Calculated properties

According to r2SCAN, Na3C2As [P-3m1] has a net magnetization of 0.00 μB per atom.
At the r2SCAN level, ordered K₀.₅Na₀.₅SrTiTaN₄ [P4mm] shows a net magnetization of 0.00 μB per atom.